DFT results

* monoclinic Ta2Nb2TiC5 [Cm, no. 8], neutral V_Nb center (site 2 of 2), 30 atoms per supercell, pure elements as reference: DFT-PBE defect formation energy 4.67 eV
* tetragonal Ti2Ag [I4/mmm, no. 139], neutral Ti_Ag center, biaxially strained by +2% in the (001) plane, supercell of 27 atoms, titanium-rich: DFT-r2SCAN (remark: doubtful: it includes the strain energy of another functional's geometry) defect formation energy 0.70 eV
* tetragonal Sr2HfTiO6 [I4/m, no. 87], neutral V_Hf center, 40 atoms per supercell, pure elements as reference: SCAN (remark: doubtful: it includes the strain energy of another functional's geometry) defect formation energy 17.41 eV
* BaSnS2 [P21/c], (010) surface, 18.0 Å film: DFT-PBEsol average distance from each atom to its closest neighbor 2.688 Å, film thickness (nucleus to nucleus) 15.13 Å, minimum atomic pair distance r_min 2.521 Å
* willemite-II Si3N4 [I-43d], neutral N vacancy, 28-atom cell: DFT-PBEsol total magnetization of the cell 1 μB, largest local spin magnetic moment μ_spin 0.043 μB
* hexagonal Mo3NbS8 [P-6m2, no. 187]: r²SCAN+D3(BJ)-ATM near-Fermi-level density of states (DOS, window half-width ≈ 0.4 eV) 0.183 states/eV per atom
* monoclinic Ag2Al3 (001) surface [C2/m, no. 12], film thickness 10.0 Å: DFT-r2SCAN WF 4.23 eV
* orthorhombic La2Cu2Cd [Cmmm, no. 65]: SevenNet-l3i5 (machine-learned potential) average volume per atom 24.5 Å³/atom